Computed values

Within rev-vdW-DF2, CH3CH(CH3)N(ads) on NiAl(110) with Al/Ni termination (remark: this method missed its lab check) is found to have a formation energy (against CH4(g), NH3(g) and H2(g)) of 1.47 eV.
Within RPBE//rev-vdW-DF2, Ni(CH3CH(CH3)NCHCHNC(CH3)CH3)(ads) on Ni(111) (remark: the same calculation in rev-vdW-DF2 missed its lab check) is found to have a formation energy (against Ni(s), CH4(g), NH3(g) and H2(g)) of 10.50 eV.